## orthorhombic MgSiN2 (Pna21), (100) surface, 13.2 Å film
DFT (PBEsol) results
E_vac − E_VBM: 4.9 eV

## zinc blende SnGe, (110) slab, H-capped slab of thickness 11.0 Å
DFT (PBE) results
E_vac − E_VBM: 4.5 eV

## demicheleite-(I) (bismuth sulfide iodide) (Pnma, orthorhombic), (010) slab, thickness t = 6.2 Å
HSE06@PBE results
E_vac − E_VBM: 6.1 eV
observed: BiSI (Pnma): ionisation energy = 6.1 eV (approximate, BiOI contamination on sample surface)

## AlInN₂ (P3m1, trigonal), (11-20) slab, thickness t = 6.6 Å
PBE0@PBE results
E_vac − E_VBM: 6.6 eV

## orthorhombic BaCl2 (Pnma), (010) surface, 9.4 Å film
DFT (PBEsol) results
E_vac − E_VBM: 6.7 eV

## NbTaAsP (Imm2, orthorhombic), (010) slab, thickness t = 3.4 Å
revPBE results
E_vac − E_VBM: 4.9 eV

## BiSb₃S₃Te₃, 2D slab
DFT (PBE) results
remark: doubtful
E_vac − E_VBM: 5.0 eV

## orthorhombic barium iodide, (010) slab, thickness t = 10.9 Å
DFT (PBE) results
E_vac − E_VBM: 6.7 eV

## ScSbSeTe₂ (R3m, rhombohedral), 2D slab, thickness of 2 layers
DFT-LDA results
remark: doubtful
E_vac − E_VBM: 5.8 eV

## NbVO5 (Cm), (010) surface, 7.4 Å film
DFT (PBEsol) results
E_vac − E_VBM: 7.0 eV

## CdCl2-type CdBr2 (R-3m), sheet, 1 layer
PBE+D3 results
E_vac − E_VBM: 7.2 eV

## KRbCl₂ (R-3m, rhombohedral), (11-20) slab, thickness t = 11.3 Å
PBE0@PBE results
E_vac − E_VBM: 7.1 eV

## GaInSSe (R3m, rhombohedral), 2D slab, 1L
PBE0 results
remark: doubtful
E_vac − E_VBM: 6.8 eV

## HgCd₄Te₅ (I-4, tetragonal), (100) slab, thickness t = 20.5 Å
r2SCAN+D4 results
E_vac − E_VBM: 5.3 eV

## MgSrO₂ (Pnma, orthorhombic), (001) slab, thickness t = 5.4 Å
DFT (PBEsol) results
E_vac − E_VBM: 5.5 eV

## SnPS3 (R-3), sheet, 2 layers
rev-vdW-DF2 results
E_vac − E_VBM: 5.9 eV

## boron nitride (Fmm2, orthorhombic), 2D slab, thickness of 3 layers
rev-vdW-DF2 results
E_vac − E_VBM: 5.9 eV

## CaWO4 (I41/a), (001) surface, 5.8 Å film
SCAN results
E_vac − E_VBM: 7.9 eV

## laurite (ruthenium disulphide), (001) slab, thickness t = 11.2 Å
DFT (PBEsol) results
E_vac − E_VBM: 5.1 eV

## GeSb2SeTe3, sheet
DFT (PBE) results
remark: doubtful
E_vac − E_VBM: 4.1 eV

## rock-salt AgCl (Fm-3m), (110) surface, 3.8 Å film
DFT (PBE) results
E_vac − E_VBM: 6.0 eV
observed: AgCl (Fm-3m): ionisation energy = 6 eV (photoemission threshold)

## Sc₃BiSe₂S₄, 2D slab
PBE+SOC results
remark: doubtful
E_vac − E_VBM: 6.7 eV

## Na2BiSbO4 (C2), (100) surface, 14.7 Å film
DFT (PBE) results
E_vac − E_VBM: 5.5 eV

## Ga₃PAsSb (P3m1, trigonal), (11-20) slab, thickness t = 4.1 Å
DFT (PBEsol) results
E_vac − E_VBM: 5.1 eV

## Ge₅SiAsP₅ (Cm, monoclinic), 2D slab, thickness of 2 layers
PBEsol+D3(BJ) results
remark: doubtful
E_vac − E_VBM: 5.1 eV

## rhombohedral perovskite lanthanum gallate, (11-20) slab, thickness t = 11.2 Å
DFT (PBE) results
E_vac − E_VBM: 6.1 eV

## TiPI (P3m1, trigonal), 2D slab, 1L
HSE06 hybrid DFT results
remark: doubtful
E_vac − E_VBM: 5.1 eV

## ZnMgSe₂ (P3m1, trigonal), (11-20) slab, thickness t = 6.1 Å
HSE06@PBE results
E_vac − E_VBM: 6.6 eV

## α-cristobalite silicon dioxide, (001) slab, thickness t = 8.8 Å
DFT (PBEsol) results
E_vac − E_VBM: 8.1 eV
observed: SiO2 (amorphous): ionisation energy = 9.4 eV

## WSeTe (P-3m1), sheet, 3 layers
DFT-LDA results
remark: doubtful
E_vac − E_VBM: 4.4 eV

## MoO3, Ta substituting for Mo in a sheet, 25% Ta
r2SCAN+rVV10 results
remark: doubtful
E_vac − E_VBM: 8.7 eV

## HZO (P2₁, monoclinic), (100) slab, thickness t = 5.1 Å
DFT (PBE) results
E_vac − E_VBM: 7.3 eV